Calculated properties

compound  symmetry  case  functional  result
La2O8PTa  Cm  -  PBE  lattice constant a 14.40 Å; lattice constant b 3.958 Å; lattice constant c 5.356 Å; density 6.736 g/cm³; mean distance to the nearest neighbour 1.909 Å; β of the conventional cell 93.52 °
Pb4S2SeTe  Pmm2  P = 4 GPa  rev-vdW-DF2  lattice constant a 4.148 Å; lattice constant b 4.435 Å; lattice constant c 11.50 Å; density 8.635 g/cm³; mean distance to the nearest neighbour 2.808 Å; shortest distance from Te to its first shell of neighbours 3.022 Å